DFT results

Crystal, Space group, Case, Method, Result
GaAl2N3, Imm2, +0.75% uniaxial strain along [001], GGA-PBEsol, volume 10.8 Å³ per atom
orthorhombic InSbS3, No. 36, -, rVV10, lattice constant a 3.851 Å; lattice constant b 19.00 Å; lattice constant c 6.767 Å; density 4.464 g/cm³; mean distance to the nearest neighbour 2.640 Å